First-principles data

formula & space group & system & functional & remark & result \\
\hline
free pair of neutral titanium and lead atoms & - & lowest potential curve found, separated-atom asymptote set to zero & scalar-relativistic Hartree-Fock & not checked against measurements; lacks spin-orbit coupling, which matters here & E$_{int}$ at R = 1.6 Å 21.44 eV; E$_{int}$ at R = 1.8 Å 10.69 eV; E$_{int}$ at R = 2 Å 5.050 eV; E$_{int}$ at R = 2.2 Å 1.917 eV; E$_{int}$ at R = 2.4 Å 0.347 eV \\
gas-phase reaction PtMe2(cod) + H2 → PtHMe(cod) + CH4 & - & cod: 1,5-cyclooctadiene & CCSD(T)//PBE0-D3(BJ) & not checked against measurements & enthalpy of reaction at 298 K -46.4 kJ mol⁻¹ \\
the gas-phase dissociation Hf(NCO)2⁻ → Hf(NCO)⁻ + NCO & - & - & ωB97M-V//ωB97X-D3(BJ) & not checked against measurements & D(0 K) 6.17 eV \\
decomposition step of surface-bound cyclic C(CHCH)CHCHCHCH to cyclic C(CHC)CHCHCHCH plus adsorbed H on Ru(10$\bar{1}$1) & - & - & harmonic transition-state theory on r²SCAN+rVV10//rev-vdW-DF2 & the same calculation in rev-vdW-DF2 missed its lab check on barriers & base-10 logarithm of the forward reaction rate constant in s⁻¹ at 200 °C 10.1; base-10 logarithm of the forward reaction rate constant in s⁻¹ at 300 °C 10.6; base-10 logarithm of the forward reaction rate constant in s⁻¹ at 400 °C 11.0; log10 of the site-normalized backward rate constant in s⁻¹ at unit coverages, 300 °C 5.6 \\
Sc-substituted wurtzite GaN (41.7% of all cation sites) with substitution limited to every second c-plane cation layer & - & variable-cell relaxation to zero stress, Ga$_{28}$Sc$_{20}$N$_{48}$ supercell, single-domain state & r²SCAN & not checked against measurements & e33 piezoelectric coefficient 1.36 C m⁻²; e31 piezoelectric coefficient -0.38 C m⁻²; e15 piezoelectric coefficient -0.28 C m⁻²; effective piezoelectric stress coefficient e$_{31}$,f of a clamped film -1.06 C m⁻² \\
substitutional Si at the Al site 2.1 Å below the Al/Co-terminated CoAl(110) surface & - & - & BEEF-vdW on rescaled rev-vdW-DF2 geometries & the same calculation in rev-vdW-DF2 missed its lab check on pure metals & substitution energy of Si for Al relative to bulk Si and bulk Al -0.24 eV; solute segregation energy (zero at the corresponding site 4.1 Å deep, negative where this site is more stable) -0.22 eV \\
otherwise H-covered Si(001)-(2×1) with SB steps (rebonded) & - & reaction SiH3CH3(g) → SiH2CH3* + H* (dissociative adsorption; SiH2CH3 goes to the Ge atom and H to the Si atom) at two neighbouring rebonded atoms at a step's foot (bare Si and bare Ge), 4.73 nm² simulation cell & RPBE//r²SCAN+rVV10 & r2SCAN+rVV10 missed its lab check on barriers & E$_a$ (relative to the adsorbed state) 0.10 eV; E$_{TS}$ − E(separated reactants) 0.04 eV; barrier for the reverse reaction 1.82 eV \\
CH$_3$CH(CH$_3$)NC(CH$_3$)NC(CH$_2$)CH$_2$_ads on copper (111) & - & - & rev-vdW-DF2 & this method missed its lab check & formation energy relative to CH$_4$(g), NH$_3$(g) and H$_2$(g) 7.44 eV \\
Ir(111)-(2×2)-O (θ = 1/4, fcc sites) & - & Ru atom (bonded to H and 10 C) of intact adsorbed RuCp2, θ = 0.98 nm⁻² & r²SCAN+rVV10 & partly dissociated, with a bond stretched by over 18% & r(Ru-H) 1.80 angstrom; shortest Ru–C bond length 2.17 angstrom; maximum Ru–C bond length 2.21 angstrom; height along the surface normal, measured from the adsorbate-free slab's topmost heavy atom 2.7 angstrom \\
polar orthorhombic (Pca21) HfO$_2$ with Gd on 12.5% of the cation sites and compensating vacancies on 3.12% of the O sites & - & zero pressure, one Hf$_{28}$Gd$_4$O$_{62}$ SQS & PBEsol & not checked against measurements & unit-cell dimension a 5.250 angstrom; b lattice parameter 5.063 angstrom; cell parameter c 5.114 angstrom \\
amorphous InGaZnO4 (cooled at 270 K/ps) & - & O atom (bonded to 2 In and 2 Ga; 3.82 Å from the defect) at interstitial H (charge -1; as a hydroxyl; nearest metals In at 2.6 Å, In at 2.7 Å, Ga at 2.8 Å, In at 2.8 Å and In at 3.0 Å) & LAK on r²SCAN geometries & such values missed their lab check; a learned potential made the glass; metals trap two of the electrons, and in HSE06 such forms are almost never as stable as charge +1; includes a lasting rearrangement of the glass & ¹⁷O quadrupolar coupling constant C_Q 3.30 MHz \\
a shorted capacitor of tetragonal (P4mm) BaTiO3 (001) between NiO2-ended LaNiO3(001) electrodes & - & 17 cation planes thick, ending in BaO, cubic perovskite LaNiO3 strained to fit the film, abrupt single-domain model & spin-polarized r²SCAN+rVV10 on geometries relaxed without spin & the same calculation in HSE06 missed its lab check; sensitive to spin; a band edge is near the Fermi level in r2SCAN+rVV10, so carriers may spill into the film & electron barrier height for polarization directed away from the interface 2.21 eV; electron barrier height for polarization directed toward the interface 1.45 eV; p-type Schottky barrier with polarisation pointing away from the interface 0.00 eV; hole SBH at the interface on the head side of the polarization vector 0.75 eV \\
4-atom Mo cluster on hydroxylated α-Al$_2$O$_3$(0001), with 15.3 bridging OH per nm² & - & unreacted with the surface & PBEsol & the same calculation in r2SCAN+rVV10 missed its lab check; the flat form isn't level & energy of the heaped or upright form less the flat-lying form -0.11 eV \\
HfZrO4 & Pc & Ga on Hf's site, net spin 1 μB at charge 0 and 0 μB at charge -1 & HSE06 & the same atoms are lower as another defect; from an extrapolated curve; such barriers missed their lab check, and real ones can be far lower & electron capture barrier from Marcus theory (initial charge state 0) 2.34 eV \\
ferroelectric o-phase (Pca21) Hf$_{0.5}$Zr$_{0.5}$O$_2$ (001) layer between two grounded O-terminated IrO$_2$ (100) contacts & - & 4 cation planes thick, ordered alloy, rutile IrO2 strained to fit the film, abrupt single-domain model, polarization counted from cubic fluorite, polarity named as it started, at the interface that the polarization points toward & r²SCAN+rVV10 & not checked against measurements; the film distorted out of its phase; the film reconstructed here & areal density of Zr(film)–O(electrode) contacts 6.3 per nm²; shortest distance from a film zirconium atom to an electrode oxygen atom 2.10 angstrom; average Zr(film)–O(electrode) bond length 2.36 angstrom; areal density of Hf(film)–Ir(electrode) contacts 6.3 per nm²; shortest distance from a film hafnium atom to an electrode iridium atom 2.70 angstrom; average Hf(film)–Ir(electrode) bond length 3.26 angstrom \\
surface dissociation step CNH* + * → CN* + H* on N/Ti-terminated TiN(100) & - & - & r²SCAN+rVV10//rev-vdW-DF2 & the same calculation in rev-vdW-DF2 missed its lab check & transition-state energy relative to the adsorbed reactant 0.76 eV \\